[r2SCAN+rVV10] BaC2O2N4·3H2O (Pnma): E_f = -0.94 eV atom⁻¹
[r2SCAN+rVV10] In7RhSe20 (P1): K_0 = 18 GPa
[r2SCAN+U] SrMnGe2O6(010) (C2/c): surface energy per unit area = 0.83 J/m2
[r2SCAN+rVV10] Ba2Si (Pnma): volume = 37.8 A^3/atom
[r2SCAN+rVV10] Ba3GaN3 (P63/m): E_f = -0.76 eV atom⁻¹
[DD-RSH-CAM with spin-orbit coupling] CdInPS (R3m): calculated energy band gap = 1.74 eV
[r2SCAN] Gd3InTa12O36 (Cm): density ρ = 8.56 g/cm^3, E_hull (compound itself excluded from the hull) = 18 meV atom⁻¹, cohesive energy (E_coh) = 7.25 eV atom⁻¹
[HSE06] BaMg2Si2O7 (Cmcm): calculated energy band gap = 6.06 eV